With DFT-PBEsol, we obtain for neutral V_Se (next to 3 K, 1 Sr and 2 Th) in K2Se4SrTh (P2/m) (supercell size: 32 atoms) a calculated widest DOS gap near the Fermi level E_F of 1.767 eV and a calculated energy of the lowest unoccupied state relative to the highest occupied state of 0.109 eV.
Calculations on Ta7Cr (R-3m) with r2SCAN+rVV10 yield an average DOS within approximately ±0.4 eV of the Fermi level of 1.187 states/eV per atom.
With DFT-PBEsol, we obtain for Al2Mg2Zn3 (C2/m) a formation energy from the elements of 0.00 eV/atom.
With PET-MAD-S 1.6 (machine-learned potential), we obtain for a GePd5(110) slab (C2/m) (t_film = 4.4 Å) a surface energy γ of 1.41 J/m^2.